Computed values

Crystal	Case	Functional	Remark	Isotropic HFCC of ⁸⁹Y [MHz]	⁸⁹Y uniaxial hyperfine constant (A∥ − a_iso)/2 [MHz]
bixbyite Y2O3	Al_Y-N_O, charge +2, spin 1/2, on the Y site with 6 O at a mean 2.28 Å, about C1 symmetry, nucleus: Y with 6 O at 2.19 to 2.54 Å, 3.47 Å from the atom with the most spin	r2SCAN on HSE06 geometries	the isotropic part lacks core polarization	-5.59	-0.86